First-principles data

ordered Mg$_{0.5}$Cd$_{0.25}$Zn$_{0.25}$O [P-4m2, No. 115] ((001)-plane biaxial strain: +3%, cell clamped out of plane) was studied in MACE-MPA-0 (machine-learned potential), where its energy relative to the unstrained cell equals 15.40 meV/atom and its mean in-plane stress, positive in tension equals 5.832 GPa. copper aluminum ditelluride [R3m, No. 160] (+4.5% uniaxial deformation along [1-100], cell otherwise fixed) was studied in HSE06, where its energy relative to the unstrained cell equals 14.72 meV/atom and its uniaxial stress, positive in tension equals 3.645 GPa. Within HSE06, ordered In$_{1.5}$Ga$_{0.5}$NAs [Cm, No. 8] (-0.5% biaxial strain parallel to (010)) is found to have an energy relative to the unstrained cell of 0.534 meV/atom and a mean in-plane stress, positive in tension of -0.909 GPa. Within MACE-MPA-0 (machine-learned potential), CoPdAg2In [P3m1] (+2.4% biaxial strain in the (0001) plane, other dimensions held) is found to have an energy relative to the unstrained cell of 12.47 meV/atom and a mean in-plane stress, positive in tension of 4.212 GPa. ε1-Cu3Ge [Pmmn] (-1% uniaxial strain along [001]) was studied in MACE-MPA-0 (machine-learned potential), where its energy relative to the unstrained cell equals 0.446 meV/atom and its uniaxial stress, positive in tension equals -1.130 GPa. Within r²SCAN, Ag$_2$CdZrS$_4$ [I-42m, No. 121] (-1.5% biaxial strain parallel to (100)) is found to have an energy relative to the unstrained cell of 1.234 meV/atom and a mean in-plane stress, positive in tension of -0.535 GPa. Cd4SSe3 [R3m] (-1% biaxial strain in the (0001) plane) was studied in r2SCAN+D3(BJ), where its energy relative to the unstrained cell equals 1.535 meV/atom and its mean in-plane stress, positive in tension equals -0.895 GPa. Within r²SCAN, C40 tungsten disilicide (+0.8% [11-20] uniaxial strain) is found to have an energy relative to the unstrained cell of 1.068 meV/atom and a uniaxial stress, positive in tension of 3.184 GPa. SrAl2S4 [I422] (-0.8% biaxial strain in the (110) plane) was studied in r2SCAN+D3(BJ), where its energy relative to the unstrained cell equals 1.000 meV/atom and its mean in-plane stress, positive in tension equals -0.877 GPa. cubic perovskite potassium tantalate ([001], [110] shear strain component = +5.4%) was studied in SevenNet-0 (machine-learned potential), where its energy relative to the unstrained cell equals 10.61 meV/atom and its shear stress equals 4.848 GPa. ordered GaP$_{0.2}$As$_{0.2}$Sb$_{0.6}$ [R3m, No. 160] (-1.6% biaxial strain parallel to (10-10)) was studied in GGA-PBEsol, where its energy relative to the unstrained cell equals 4.769 meV/atom and its mean in-plane stress, positive in tension equals -1.926 GPa. K2TlTaSe4 [I-42m] (-2.4% biaxial strain in the (001) plane) was studied in PET-OMat-S (machine-learned potential), where its energy relative to the unstrained cell equals 4.472 meV/atom and its mean in-plane stress, positive in tension equals -0.926 GPa. AgIn2PSe2 [I-4m2] (+1% biaxial strain in the (001) plane) was studied in WC, where its energy relative to the unstrained cell equals 0.908 meV/atom and its mean in-plane stress, positive in tension equals 0.547 GPa. AlNbO4 [I41md] (+0.75% shear strain between [001] and [100]) was studied in r²SCAN, where its energy relative to the unstrained cell equals 0.220 meV/atom and its shear stress equals 0.912 GPa. Within PET-MAD-S 1.6 (machine-learned potential), NiAs-type scandium monotelluride (+1.5% [11-20] uniaxial strain) is found to have an energy relative to the unstrained cell of 1.073 meV/atom and a uniaxial stress, positive in tension of 0.864 GPa. zinc selenide (+4.5% [110] uniaxial strain) was studied in Stillinger-Weber (force field), where its energy relative to the unstrained cell equals 11.89 meV/atom and its uniaxial stress, positive in tension equals 3.932 GPa. CoBi$_2$O$_6$ [P-31m, No. 162] (+2.4% [0001] uniaxial strain) was studied in r²SCAN, where its energy relative to the unstrained cell equals 2.321 meV/atom. Within PET-MAD-S 1.6 (machine-learned potential), MgAgCl$_3$ [P-31m, No. 162] ((11-20)-plane biaxial strain: +2.4%, cell clamped out of plane) is found to have an energy relative to the unstrained cell of 3.804 meV/atom and a mean in-plane stress, positive in tension of 0.902 GPa. Within r2SCAN+rVV10, Sn2Pb2S2TeSe [Pm] (-1.2% uniaxial strain along [100]) is found to have an energy relative to the unstrained cell of 0.318 meV/atom and a uniaxial stress, positive in tension of -0.304 GPa. In$_2$ZrF$_6$ [C2/m, No. 12] (-2% [100] uniaxial strain) was studied in r2SCAN+SOC, where its energy relative to the unstrained cell equals 1.079 meV/atom and its uniaxial stress, positive in tension equals -0.900 GPa. Within PET-MAD-S 1.6 (machine-learned potential), indium phosphide (+2.4% [110] uniaxial strain) is found to have an energy relative to the unstrained cell of 3.304 meV/atom and a uniaxial stress, positive in tension of 1.830 GPa. CaSnS$_2$ [P4/mmm, No. 123] (+1.5% biaxial strain parallel to (001)) was studied in optB88-vdW, where its energy relative to the unstrained cell equals 4.719 meV/atom and its mean in-plane stress, positive in tension equals 2.022 GPa. Within r²SCAN, CsRbAu2Te2Se4 [C2] (+1% uniaxial strain along [100]) is found to have an energy relative to the unstrained cell of 0.264 meV/atom and a uniaxial stress, positive in tension of 0.251 GPa. Within MACE-MPA-0+D3(BJ) (machine-learned potential), ordered K$_{1.5}$Rb$_{0.5}$GeAs$_2$ [Cm, No. 8] (-2% [100] uniaxial strain) is found to have an energy relative to the unstrained cell of 1.271 meV/atom and a uniaxial stress, positive in tension of -0.657 GPa. SrCaZrPbO6 [R3] (-1.6% uniaxial strain along [1-100]) was studied in MACE-MPA-0 (machine-learned potential), where its energy relative to the unstrained cell equals 1.837 meV/atom and its uniaxial stress, positive in tension equals -2.508 GPa. Within PET-MAD-S 1.6 (machine-learned potential), LaLu$_3$N$_2$Se$_2$F$_2$ [Cm, No. 8] (+1% biaxial strain parallel to (010)) is found to have an energy relative to the unstrained cell of 1.662 meV/atom and a mean in-plane stress, positive in tension of 1.383 GPa. Within r2SCAN+D4, cadmium telluride (+3% [110] uniaxial strain) is found to have an energy relative to the unstrained cell of 3.678 meV/atom and a uniaxial stress, positive in tension of 1.125 GPa. LuScAu$_2$O$_6$ [P2/m, No. 10] ((100)-plane biaxial strain: +4.5%, cell clamped out of plane) was studied in r2SCAN+SOC, where its energy relative to the unstrained cell equals 62.77 meV/atom and its mean in-plane stress, positive in tension equals 15.07 GPa. ordered Mg$_{1.5}$Zn$_{0.5}$SiO$_4$ [Cm, No. 8] (+1% [001] uniaxial strain) was studied in r²SCAN, where its energy relative to the unstrained cell equals 0.838 meV/atom and its uniaxial stress, positive in tension equals 3.056 GPa. TeO3 [R-3c] (-1.2% biaxial strain in the (0001) plane) was studied in r²SCAN, where its energy relative to the unstrained cell equals 2.003 meV/atom and its mean in-plane stress, positive in tension equals -1.963 GPa. ordered GaP$_{0.5}$As$_{0.5}$ [P3m1, No. 156] (+0.5% biaxial strain parallel to (0001)) was studied in GGA-PBEsol, where its energy relative to the unstrained cell equals 0.416 meV/atom and its mean in-plane stress, positive in tension equals 0.894 GPa. Within MACE-MPA-0 (machine-learned potential), InGa$_2$BSb$_4$ [Pm, No. 6] ((001)-plane biaxial strain: +3%, cell clamped out of plane) is found to have an energy relative to the unstrained cell of 16.46 meV/atom and a mean in-plane stress, positive in tension of 2.937 GPa.